DFT results

r²SCAN+rVV10 predicts that a zero-bias MIM junction of FE Hf0.5Zr0.5O2(001) (Pca2_1) with Mo(110) on both sides (8 cation planes thick, ordered alloy, bcc Mo strained to fit the film, abrupt single-domain model, polarization counted from cubic fluorite, with 1/2 O added for each outermost cation at its top interface, polarized away from the top interface) (remark: not checked against measurements) has a top-interface CBO shift from the stoichiometric-interface value of -0.21 eV.

r²SCAN+rVV10 gives a zero-bias MIM junction of FE Hf0.5Zr0.5O2(001) (Pca2_1) with W(110) on both sides (8 cation planes thick, ordered alloy, bcc W strained to fit the film, abrupt single-domain model, polarization counted from cubic fluorite, with 1 O added for each outermost cation at its top interface, polarized toward the top interface) (remark: not checked against measurements) a top-interface CBO shift from the stoichiometric-interface value of -0.49 eV.